[PBEsol] MgFe6Ge4 (No. 166), (10-11)-oriented surface, t_film = 4.2 Å: average distance from each atom to its closest neighbor = 2.367 Å, distance between the top and bottom atomic planes of the slab = 2.940 Å, minimum interatomic distance = 2.273 Å
[PBEsol] Ti6Bi2N, (0001) slab, thickness: approx. 14 Å, indexing: ordered cell, substitution: Sb for outermost Bi: average distance from each atom to its closest neighbor = 2.248 Å, thickness t measured between outermost atomic centres = 12.15 Å, distance from a substituted site to the nearest host atom in the film = 2.975 Å
[HSE06] CsBr3 (No. 166), (11-20)-oriented surface, t_film = 6.4 Å: average distance from each atom to its closest neighbor = 2.830 Å, distance between the top and bottom atomic planes of the slab = 3.835 Å, minimum interatomic distance = 2.548 Å
[r2SCAN] CaCo2Si2N (No. 139), (100)-oriented surface, t_film = 7.4 Å: average distance from each atom to its closest neighbor = 2.003 Å, distance between the top and bottom atomic planes of the slab = 5.785 Å, minimum interatomic distance = 1.698 Å
[r2SCAN] Y2NBi (No. 129), (100)-oriented surface, t_film = 9.0 Å: average distance from each atom to its closest neighbor = 2.441 Å, distance between the top and bottom atomic planes of the slab = 7.160 Å, minimum interatomic distance = 2.142 Å
[HSE06+D3] Mo3S3SeTe2 (No. 8), two-dimensional crystal, 1 layer thick: average distance from each atom to its closest neighbor = 2.466 Å, thickness t measured between outermost atomic centres = 3.618 Å, cell parameter a = 5.653 Å
[r2SCAN] Y4SnC2Bi (No. 187), (11-20)-oriented surface, t_film = 3.6 Å: average distance from each atom to its closest neighbor = 2.487 Å, distance between the top and bottom atomic planes of the slab = 1.792 Å, minimum interatomic distance = 2.263 Å
[PBEsol] VCr, (010) slab, parent-cubic {110} orientation, thickness of about 10 Å, with replacement of the outermost chromium by molybdenum: average distance from each atom to its closest neighbor = 2.464 Å, thickness t measured between outermost atomic centres = 8.503 Å, distance from a substituted site to the nearest host atom in the film = 2.464 Å